{"formula": "trigonal AlSnTe3", "sg": "P-31m, trigonal", "case": "(0001) plane strained biaxially by +1%", "xc": "rVV10", "remark": "without LO-TO splitting", "ω_max(Γ) [1/cm]": 242}
{"formula": "monoclinic PbCd3S4", "sg": "Cm, monoclinic", "xc": "MACE-MPA-0 (machine-learned potential)", "remark": "without LO-TO splitting", "ω_max(Γ) [1/cm]": 281}
{"formula": "cubic K2PdH6", "sg": "Fm-3m, cubic", "xc": "HSE03", "calculated bandgap energy [eV]": 4.2}
{"formula": "delta-Pd2Al3", "xc": "LDA", "DOS within ~0.2 eV of EF [states/eV per atom]": 0.227}
{"formula": "rhombohedral In3Al2P4As", "sg": "R3m, rhombohedral", "xc": "PET-MAD-S 1.6 (machine-learned potential)", "E_f [eV/atom]": -0.5}
{"formula": "trigonal Ga2Al2P3Bi", "sg": "P3m1, trigonal", "xc": "r2SCAN", "ρ_calc [g/cm³]": 4.491, "mean distance to the closest neighbouring atom [Å]": 2.410, "lattice parameter along the a axis [Å]": 3.991, "unit-cell edge length c [Å]": 13.28, "average distance from the Bi site to its 4 nearest neighbors [Å]": 2.645}
{"formula": "tetragonal CuNiSn", "sg": "P4/nmm, tetragonal", "xc": "PBEsol", "K0 [GPa]": 126}
{"formula": "monoclinic PbGe2Te3", "sg": "Cm, monoclinic", "case": "(001) plane strained biaxially by +2%", "xc": "r2SCAN", "remark": "doubtful", "direction-averaged optical dielectric constant": 20.59, "polarization-averaged long-wavelength refractive index": 4.538}